Computed values

amorphous SiO₂ film between (111)-oriented platinum electrodes, Pt atom (bonded to 1 O at 2.00 Å and 9 Pt at 2.72 to 2.86 Å; in the electrode's outer plane) in a stack / PBEsol ΔSCF on r2SCAN geometries (remark: atoms' shifts narrowly missed their lab check; one small model of the interface; the stack has a lower, rebuilt form) / core-level Pt 4f binding-energy shift (relative to the mean line inside the electrode): 0.29 eV / initial-state part of the Pt 4f shift (relative to the mean line inside the electrode): 0.19 eV / final-state (screening) part of the Pt 4f shift (relative to the mean line inside the electrode): 0.10 eV
amorphous HfO₂ film between (111)-oriented platinum electrodes, Pt atom (bonded to 9 Pt at 2.67 to 2.92 Å and 1 Hf at 3.44 Å; in the electrode's outer plane) in a stack / PBEsol ΔSCF on r2SCAN geometries (remark: atoms' shifts narrowly missed their lab check; one small model of the interface; the stack has a lower, rebuilt form) / core-level Pt 4f binding-energy shift (relative to the mean line inside the electrode): -0.19 eV / initial-state part of the Pt 4f shift (relative to the mean line inside the electrode): -0.34 eV / final-state (screening) part of the Pt 4f shift (relative to the mean line inside the electrode): 0.15 eV